According to PBEsol, randomly placed H atoms on C sites in TaC (space group Fm-3m) (2.9 per 100 lattice sites, or 6% of the C sites) has a closest H···H contact of 3.06 Å, a smallest separation between any hydrogen atom and its nearest carbon neighbour of 3.00 Å, a smallest separation between any hydrogen atom and its nearest tantalum neighbour of 2.06 Å, a closest C···C contact of 3.10 Å, a smallest separation between any carbon atom and its nearest tantalum neighbour of 2.13 Å and a closest Ta···Ta contact of 3.06 Å.
At the r2SCAN level, an O atom (bonded to 1 In and 3 Zn; 3.68 Å from the defect) at interstitial H (charge -1; as H on metal; nearest metals Zn at 1.7 Å, Zn at 1.7 Å, Zn at 2.6 Å, In at 3.0 Å and Zn at 3.1 Å) in In-Zn-O in the amorphous phase (In:Zn at. ratio 1:3) (remark: such values missed their lab check; a learned potential made the glass; usually not the lowest form at this charge; includes a lasting rearrangement of the glass) shows a NQCC C_Q for ¹⁷O of 2.73 MHz and a quadrupole asymmetry parameter η of 0.56.
At the r2SCAN+rVV10 level, the removal of one surface atom as H2O(g) on (111) surface of cubic bixbyite In₂O₃, initially clean, following adsorption of 6.8 HF nm⁻² (surface unit cell of 1.78 nm²) (remark: not checked against measurements; a rebuilt layer, which a real surface needn't reach; an upper bound) shows a lowest removal energy found among the sites, with any ligands supplied by the surface of 1.10 eV.
At the ωB97M-V//ωB97X-D3(BJ) level, the gas-phase dissociation SiMe2(OEt)2⁺ → SiMe2(OEt)⁺ + OEt (remark: not checked against measurements; a structure keeps a stray imaginary mode) shows a dissociation energy D_0 of 1.80 eV.
At the r2SCAN with semicore states level, an O atom (bonded to 2 In and 2 Zn at 2.01 to 2.16 Å) in amorphous InGaZnO4 of low density (5.53 g/cm³) (defect-free, quenched sample 1) (remark: such values missed their lab check; a learned potential made the glass) shows a NQCC C_Q for ¹⁷O of -3.69 MHz.
At the PBE0-D3(BJ)//ωB97X-D3(BJ) level, the gas-phase dissociative electron attachment e⁻ + Hf(NMe2)3(OH) → Hf(NMe2)3⁻ + OH (remark: not checked against measurements) shows a reaction threshold energy from thermochemistry at 0 K of 5.50 eV.
According to LAK on r2SCAN geometries, an O atom (bonded to 3 In, 1 Ga and 1 Zn; to 2 In and 1 Ga without the defect; 3.64 Å from the defect) at interstitial H (charge -1; as H on metal; nearest metals Ga at 1.7 Å, In at 1.9 Å, Zn at 2.2 Å, Ga at 3.0 Å and In at 3.4 Å) in a-In–Ga–Zn–O with cation ratio In:Ga:Zn = 3:1:2 (remark: such values missed their lab check; a learned potential made the glass; the structure isn't a minimum in HSE06; usually not the lowest form at this charge; the sign means little, as η is near 1) has a NQCC C_Q for ¹⁷O of -1.69 MHz.
According to ωB97M-V/SMD//B3LYP-D4 with no outer waters, aqueous-phase [Ag(NH₂OH)₂(H₂O)]+ (T-shaped, singlet, ligand bound by 2 amine N, protonated at O on N ×2; ligand, in any protonation state: hydroxylamine) has a HOMO level of -9.819 eV, a lowest unoccupied molecular orbital (LUMO) energy (state may be diffuse) of 0.696 eV, a Gibbs energy of solvation in a continuum solvent of -275.7 kJ/mol and a dipole moment about the center of mass of 0.07 D.
According to r2SCAN + T-matrix and Boltzmann transport, substitutional Ca in diamond (C) (charge state -1, 1 unpaired electron, free-carrier scattering neglected) (remark: this method missed its lab check on dopants that give free carriers; leaves out scattering by the defect's spin or reorientation) has a lattice thermal conductivity κL (300 K, 1e17 defects/cm³) of 2320 W/m·K, a lattice component of the thermal conductivity at room temperature with 1 × 10¹⁸ defects per cm³ of 2140 W/m·K, a kL (300 K, defect conc. 1e19 cm⁻³) of 1410 W/m·K and a phonon thermal conductivity at room temperature and a defect density of 1 × 10²⁰ cm⁻³ of 455 W/m·K.
According to HSE06-D3(BJ)//r2SCAN+rVV10, the reaction O-H* + Ru(EtCp)2 → O-Ru(EtCp)* + EtCpH (Ru(EtCp)2 = bis(ethylcyclopentadienyl)ruthenium) on Cu2O(100) with 5.6 bridging OH per nm² (a model of copper's native oxide) (1.43 nm² cell) (remark: r2SCAN+rVV10 missed its lab check on barriers) has a ΔE‡ (from the adsorbed state) of 2.56 eV and an energy of the transition state with respect to the separated reactants of 1.31 eV.
According to r2SCAN with spin–orbit coupling, Heusler Ni₂ZrIn (space group Fm3̄m) (r2SCAN-relaxed structure) has a ballistic conductance per unit area across the (001) plane of 0.642 ×10¹⁵ S/m², a ballistic conductance per unit area across the (110) plane of 0.697 ×10¹⁵ S/m² and a ballistic conductance per unit area across the (111) plane of 0.748 ×10¹⁵ S/m².
According to r2SCAN+rVV10, a surface C atom (bonded to 3 H and Si; level with the surface's top heavy atom; one of 4 alike) of α-cristobalite SiO₂ (101) with a trimethylsiloxy grafting density of 2.4 nm⁻² and a surface OH density of 2.4 nm⁻² (remark: one of several forms of this termination) has a C–H bond length of 1.09 Å and a C–Si bond length of 1.86 Å.
According to optB88-vdW//rev-vdW-DF2, BHOH adsorbed on W(110) (remark: the same calculation in rev-vdW-DF2 missed its lab check) has a ΔE_form with BH₃, H₂O and H₂ gases as the energy reference of -3.03 eV.
According to HSE06 (partly with r2SCAN force constants) + T-matrix and Boltzmann transport, Sc on Mg's site in MgO (space group Fm-3m) (charge +1, no free-carrier scattering, 1e20 defects/cm³) (remark: the same calculation in r2SCAN missed its lab check on dopants that give free carriers; the defect's scattering is probably a little low) has an average inverse relaxation time for phonon-defect scattering at 2 THz (force-constant change ΔK only) of 0.032 ns⁻¹, an average inverse relaxation time for phonon-defect scattering at 3 THz (force-constant change ΔK only) of 0.18 ns⁻¹, an average inverse relaxation time for phonon-defect scattering at 4 THz (force-constant change ΔK only) of 0.65 ns⁻¹, an average inverse relaxation time for phonon-defect scattering at 6 THz (force-constant change ΔK only) of 3.2 ns⁻¹, an average inverse relaxation time for phonon-defect scattering at 8 THz (force-constant change ΔK only) of 22 ns⁻¹ and an average inverse relaxation time for phonon-defect scattering at 12 THz (force-constant change ΔK only) of 130 ns⁻¹.
At the B2GP-PLYP-D3(BJ)//ωB97X-D3(BJ) level, gaseous Al(allyl) (name: (allyl)aluminium) (remark: not checked against measurements) shows a vertical IP of 8.04 eV and an adiabatic ionisation potential (AIP) for forming the rearranged cation of 7.51 eV.
According to r2SCAN, Mn solute at the (112̄1)[11̄00] symmetrical tilt grain boundary in hcp Ru (1 solute atom per 0.84 nm²) (remark: this method missed its lab check) has a minimum segregation energy over all sites, relative to a substitutional site in bulk Ru (negative if bound) of -0.37 eV.
At the optB88-vdW//rev-vdW-DF2 level, the reaction SiF4* → SiF3* + F* on Mo(321) precovered with 16.2 Si per nm² (1.11 nm² cell) (remark: the same calculation in rev-vdW-DF2 missed its lab check on clean surfaces' barriers; the clean surface's value is doubtful; it binds differently on the clean surface) shows a change in apparent activation energy relative to the clean surface, both measured from the gas phase of 1.03 eV.
According to HSE06, a complex of the O vacancy and F on the O site in monoclinic HfO₂ (charge -2, spin 1/2, on the O site with 4 Hf at a mean 2.20 Å and the O site with 3 Hf at a mean 2.08 Å, about C1 symmetry, nucleus: F with 3 Hf at 2.11 to 2.25 Å, part of the defect, 3.77 Å from the atom with the most spin) (remark: in a test radical the isotropic part was over 25% off the all-electron value) has an isotropic ¹⁹F hyperfine coupling constant of 3.36 MHz and an anisotropic ¹⁹F hyperfine constant b (A∥ = a + 2b) of -1.57 MHz.
According to ωB97X-D3(BJ), gaseous NbBr3 (name: niobium tribromide) has a center-to-ligand d_min(Nb–Br) of 2.405 Å, a longest Nb–Br distance from the central atom to a ligand of 2.423 Å, a minimum Br-Nb-Br angle of 111 ° and a largest ∠Br–Nb–Br of 124 °.
According to HSE06 + Boltzmann transport with a constant mean free path, LaAuSn (space group P63mc) (r2SCAN structure) (remark: not checked against measurements; its Fermi surface is small, so slight doping could change this greatly) has a three-axis-averaged transverse orbital Δρ/ρ(0) at Bℓ = 100 T nm (ℓ the mean free path) of 2.5 %, a three-axis-averaged transverse orbital Δρ/ρ(0) at Bℓ = 1000 T nm (ℓ the mean free path) of 120 %, a longitudinal Lorentz-force magnetoresistance Δρ/ρ0 (three-axis mean, B × mean free path = 100 T nm) of 0.51 % and a longitudinal Lorentz-force magnetoresistance Δρ/ρ0 (three-axis mean, B × mean free path = 1000 T nm) of 9.5 %.
According to rev-vdW-DF2//r2SCAN+rVV10, the reaction In* + 3 F* + 2 HCl(g) → In vacancy + InFCl2(g) + 2 HF(g) at a top In atom (originally bonded to 6 F) on (011̄2) InF₃ surface (surface unit cell of 1.17 nm²) (remark: r2SCAN+rVV10 missed its lab check on which materials etch) has an energy of the overall reaction per atom removed of 3.09 eV.
According to PBE0-D3(BJ)//ωB97X-D3(BJ), the NClBr + Cl⁻ channel of DEA to gaseous NCl₂Br (remark: not checked against measurements) has a reaction threshold energy from thermochemistry at 0 K of -2.09 eV.
At the r2SCAN level, an H atom (neighbours Ga at 1.75 Å (which has 4 O), Ga at 2.03 Å (3 O), Ga at 2.19 Å (3 O); nearest O at 2.33 and 2.64 Å) at an O vacancy holding one H (charge 0; as H on metal; the missing O was bonded to 3 Ga; nearest metals Ga at 1.3 Å, Ga at 1.7 Å, Ga at 2.8 Å, Ga at 3.3 Å and Ga at 3.5 Å) in Ga-Zn-O in the amorphous phase (Ga:Zn at. ratio 5:1) (remark: a learned potential made the glass; this form is never the stable one in HSE06) shows a l = 0 component of the spin population in the atom's PAW augmentation sphere of 0.044 electrons.
According to HSE06-D3(BJ), the band of the bend of NH bonded to three Al (the highest in wavenumber of 3 such; one mode per cell) at the reacting site after the step N-H* + HfCl4 → N-HfCl3* + HCl on AlN(101̄0) fully covered with Al–NH₂ and N–H groups (one adsorbate per top-layer Al or N) (0.9 nm² supercell) (remark: not checked against measurements; the product may have lower forms) has an infrared intensity per cell for polarization perpendicular to the surface of 0.1 km/mol.
At the RPBE on rescaled r2SCAN geometries level, a freestanding 1.19-nm-thick (111)-oriented thin film of Ag (space group Fm3̄m) (5-atomic-layer film with current flowing along [12̄1] at 300 K) (remark: not checked against measurements) shows a ballistic conductance per unit width of 13.1 G₀/nm, a specific ballistic conductance Gb/A of 0.835 ×10¹⁵ S/m², a ballistic conductance per unit area relative to bulk of 1.01 and a CRTA conductivity divided by the bulk value at identical τ of 0.982.
At the optB88-vdW//r2SCAN+rVV10 level, the reaction [C6H6N]* + MoCl5 → Cl* + [C6H6N]MoCl4 at a full inhibitor layer of aniline (bound by aniline + OH* → C6H6N* + H2O; 2.7 per nm²) on a-TiO₂ (4.1 OH/nm²) (1.46 nm² surface unit cell) (remark: not checked against measurements; from a constrained structure, not a true saddle; one patch of a glass that a learned potential made; the products lie above the transition state) shows an energy of the transition state with respect to the separated reactants of -1.47 eV.
According to r2SCAN+rVV10, Ca and Si co-doped wurtzite AlN (16.7% and 16.7% of cation sites, respectively) ((0001) film, εxx = εyy = -3%, single SQS cell (Al₃₂Ca₈Si₈N₄₈)) (remark: the same calculation in HSE06 missed its lab check) has a theoretical band-gap energy (counting any defect levels) of 3.10 eV.
According to r2SCAN with semicore states, an O atom (bonded to 3 In and 1 Zn at 1.98 to 2.34 Å) in In-Zn-O in the amorphous phase (In:Zn at. ratio 2:1) (non-defective cell, melt-quench realization 2) (remark: such values missed their lab check; a learned potential made the glass) has a NQCC C_Q for ¹⁷O of -1.75 MHz.
According to optB88-vdW//rev-vdW-DF2, Hdmap adsorbed on Ni(111) (Hdmap: 1-dimethylamino-2-propanol) (remark: the same calculation in rev-vdW-DF2 missed its lab check on binding energies) has a G_ads (harmonic), 10 Pa, 200 °C of 0.11 eV, a G_ads (harmonic), 10 Pa, 300 °C of 0.39 eV and a G_ads (harmonic), 10 Pa, 400 °C of 0.66 eV.
At the r2SCAN+rVV10 level, a vacuum-separated Hf₀.₅Zr₀.₅O₂ (010) slab containing 2 cation planes and constructed from the non-centrosymmetric orthorhombic structure (space group Pca2_1) (polar axis c, Hf and Zr in alternate planes, in-plane lattice relaxed, with areas as cut, bare) (remark: not checked against measurements; the film left that phase as it relaxed, and what it became depends on the search) shows a lower principal in-plane strain from the bulk's lattice (positive if tensile) of 1.69 %, a higher principal in-plane strain from the bulk's lattice (positive if tensile) of 2.43 % and an energy gained by relaxing the in-plane lattice of 30.3 meV per cation.
According to r2SCAN on HSE06 geometries, Ti on the Sn site in rutile SnO₂ (charge +1, spin 1/2, about C2v symmetry, nucleus: Sn with 6 O at 2.05 to 2.10 Å, 4.76 Å from the atom with the most spin) (remark: the isotropic part lacks core polarization) has an a_iso(¹¹⁹Sn) of 18.6 MHz and a ¹¹⁹Sn dipolar hyperfine coupling T (A∥ = a_iso + 2T) of 0.47 MHz.
At the LAK + defect scattering theory level, off-center C on Al's site in Al3Y (space group P63/mmc) (remark: not checked against measurements; another form has nearly the same energy) shows an isotropic average of the dilute-limit defect resistivity per at.% of 34.8 μΩ cm per at.%.